Calculated properties

CaCu2S2 (space group P-3m1); r2SCAN meta-GGA; single-axis r.m.s. amplitude of vibration of S at 0 K 5.0 pm; single-axis r.m.s. amplitude of vibration of S at room temperature 8.6 pm; single-axis r.m.s. amplitude of vibration of Ca at 0 K 5.0 pm; single-axis r.m.s. amplitude of vibration of Ca at room temperature 8.9 pm; single-axis r.m.s. amplitude of vibration of Cu at 0 K 5.5 pm; single-axis r.m.s. amplitude of vibration of Cu at room temperature 12.6 pm
calcite-type GaBO3 (space group R-3c); r2SCAN meta-GGA; single-axis r.m.s. amplitude of vibration of B at 0 K 4.9 pm; single-axis r.m.s. amplitude of vibration of B at room temperature 6.1 pm; single-axis r.m.s. amplitude of vibration of O at 0 K 4.9 pm; single-axis r.m.s. amplitude of vibration of O at room temperature 6.4 pm; single-axis r.m.s. amplitude of vibration of Ga at 0 K 3.5 pm; single-axis r.m.s. amplitude of vibration of Ga at room temperature 5.6 pm
pyrophyllite dehydroxylate (Al2Si4O11); r2SCAN meta-GGA; single-axis r.m.s. amplitude of vibration of O at 0 K 5.7 pm; single-axis r.m.s. amplitude of vibration of O at room temperature 9.3 pm; single-axis r.m.s. amplitude of vibration of Al at 0 K 4.3 pm; single-axis r.m.s. amplitude of vibration of Al at room temperature 7.2 pm; single-axis r.m.s. amplitude of vibration of Si at 0 K 4.0 pm; single-axis r.m.s. amplitude of vibration of Si at room temperature 6.9 pm
Cd4TeSe3 (space group P-43m); r2SCAN meta-GGA; single-axis r.m.s. amplitude of vibration of Se at 0 K 4.6 pm; single-axis r.m.s. amplitude of vibration of Se at room temperature 12.7 pm; single-axis r.m.s. amplitude of vibration of Cd at 0 K 4.8 pm; single-axis r.m.s. amplitude of vibration of Cd at room temperature 14.7 pm; single-axis r.m.s. amplitude of vibration of Te at 0 K 4.2 pm; single-axis r.m.s. amplitude of vibration of Te at room temperature 12.8 pm
Hf3SnO8 (space group P2); r2SCAN meta-GGA; single-axis r.m.s. amplitude of vibration of O at 0 K 5.3 pm; single-axis r.m.s. amplitude of vibration of O at room temperature 7.6 pm; single-axis r.m.s. amplitude of vibration of Sn at 0 K 3.0 pm; single-axis r.m.s. amplitude of vibration of Sn at room temperature 5.9 pm; single-axis r.m.s. amplitude of vibration of Hf at 0 K 2.8 pm; single-axis r.m.s. amplitude of vibration of Hf at room temperature 6.3 pm
ZnTiO3 (space group Cmc2_1); r2SCAN meta-GGA; single-axis r.m.s. amplitude of vibration of O at 0 K 5.6 pm; single-axis r.m.s. amplitude of vibration of O at room temperature 8.5 pm; single-axis r.m.s. amplitude of vibration of Ti at 0 K 4.2 pm; single-axis r.m.s. amplitude of vibration of Ti at room temperature 7.7 pm; single-axis r.m.s. amplitude of vibration of Zn at 0 K 4.5 pm; single-axis r.m.s. amplitude of vibration of Zn at room temperature 9.5 pm
Cs2PdI2Cl4 (space group I4/mmm); r2SCAN meta-GGA; single-axis r.m.s. amplitude of vibration of Cl at 0 K 6.4 pm; single-axis r.m.s. amplitude of vibration of Cl at room temperature 15.4 pm; single-axis r.m.s. amplitude of vibration of Pd at 0 K 4.3 pm; single-axis r.m.s. amplitude of vibration of Pd at room temperature 12.2 pm; single-axis r.m.s. amplitude of vibration of I at 0 K 4.9 pm; single-axis r.m.s. amplitude of vibration of I at room temperature 15.4 pm
Ag2HgGeTeS3 (space group Cm); r2SCAN meta-GGA; single-axis r.m.s. amplitude of vibration of S at 0 K 5.5 pm; single-axis r.m.s. amplitude of vibration of S at room temperature 13.9 pm; single-axis r.m.s. amplitude of vibration of Ge at 0 K 4.3 pm; single-axis r.m.s. amplitude of vibration of Ge at room temperature 11.2 pm; single-axis r.m.s. amplitude of vibration of Ag at 0 K 5.7 pm; single-axis r.m.s. amplitude of vibration of Ag at room temperature 20.1 pm